ωB97M-V//ωB97X-D3(BJ) run on gaseous BiO, name: bismuth monoxide finished: change in the cation's energy on relaxing from the neutral's geometry = -0.06 eV, change in the anion's energy on relaxing from the neutral's geometry = -0.08 eV